decomposition of surface-bound CH3C(O)NCH2 to surface-bound CH3C(O)NCH and hydrogen adatom on Rh(111) by rev-vdW-DF2 => C-H distance in the transition state (breaking bond) 1.51 Å, magnitude of the transition state's imaginary frequency (rigid slab) 789 cm-1, net Bader charge on the adsorbate in the transition state -0.45 e, zero-point correction to the forward barrier -0.15 eV
decomposition of surface-bound CH3NC to surface-bound CH2NC and hydrogen adatom on Ru(0001) by rev-vdW-DF2 => C-H distance in the transition state (breaking bond) 1.62 Å, magnitude of the transition state's imaginary frequency (rigid slab) 907 cm-1, net Bader charge on the adsorbate in the transition state -0.71 e, zero-point correction to the forward barrier -0.17 eV
CH2CCHC* + O* -> CHCCHC* + OH* on Ir (111) by rev-vdW-DF2 (remark: a much lower path may exist) => C-H distance in the transition state (breaking bond) 1.35 Å, H-O distance in the transition state (forming bond) 1.22 Å, magnitude of the transition state's imaginary frequency (rigid slab) 1310 cm-1, net Bader charge on the adsorbate in the transition state -1.07 e, zero-point correction to the forward barrier -0.17 eV
the reaction HCOOH* → COOH* + H* on Mo(110) precovered with 10.7 O per nm², 1.12 nm² cell by rev-vdW-DF2 (remark: the layer has a lower arrangement that the search missed; the barrier may be far too high, as the path may not begin at the reactant's lowest pose; counts from the reactant's rearranged layer; the top may be too high, as its layer is in a higher form than the reactant's) => C-H distance in the transition state (breaking bond) 1.41 Å, magnitude of the transition state's imaginary frequency (rigid slab) 358 cm-1, net Bader charge on the adsorbate in the transition state -0.69 e, zero-point correction to the forward barrier -0.13 eV